Calculated properties

When a beryllium-on-gallium substitution complexed with a fluorine-on-oxygen substitution (BeGa–FO) in monoclinic Ga$_{2}$O$_{3}$ (charge 0, on the Ga site with 4 O at 1.84 to 1.87 Å and the O site with 3 Ga at 1.84 to 1.94 Å, atom: Be with 3 O at 1.57 to 1.61 Å, part of the defect) is calculated with HSE06 ΔSCF on r2SCAN geometries (remark: such values missed their lab check, which had only other elements), the Be 1s binding energy minus that of beryllium substituting for gallium in charge state -1 is 0.72 eV. We ran PBEsol ΔSCF on r2SCAN geometries on a beryllium-on-silicon substitution complexed with a sulfur-on-carbon substitution (BeSi–SC) in 4H-SiC (4H polytype, charge 0, on the C site with 4 Si at 1.89 Å and the Si site with 4 C at 1.89 to 1.90 Å, atom: Be with 3 C at 1.83 to 1.84 Å and 1 S at 2.12 Å, part of the defect) (remark: such values missed their lab check, which had only other elements) and found that its Be 1s binding energy minus that of beryllium substituting for silicon in charge state -2 is 1.14 eV.